compound  symmetry  system  functional  result
C40 VSi$_{2}$  P6$_{2}$22, No. 180  -  PBEsol  N(E) within ~0.2 eV of E$_{F}$ 0.587 states/eV per atom
Rb4ZnCdGeSn  Cm  -  MACE-MPA-0 (machine-learned potential)  atomic volume 39 A^3/atom
InGeO$_{3}$  P$\bar{3}$1m, No. 162  -  PBEsol  ε(0) 10
C$_{2}$N$_{4}$O$_{4}$Te$_{3}$  C2/c, No. 15  at a pressure of 3 GPa  r2SCAN+D3(BJ)  atomic volume 15 A^3/atom